wurtzite-derived Zn2PN3 (under uniaxial strain of +2.4% in the [100] direction, other dimensions fixed) was studied in DFT-PBEsol, where its average electron effective mass equals 0.32 m_0.